At the r2SCAN+rVV10 level, GeAsSe [C2/m] shows an interlayer slip barrier per unit area of 3.89 meV/Å^2 and an energy barrier for interlayer sliding at the more resistant gap if two exist of 3.89 meV/Å^2.
At the r2SCAN+rVV10 level, ThSiTe [No. 65] shows an interlayer slip barrier per unit area of 13.54 meV/Å^2 and an energy barrier for interlayer sliding at the more resistant gap if two exist of 13.54 meV/Å^2.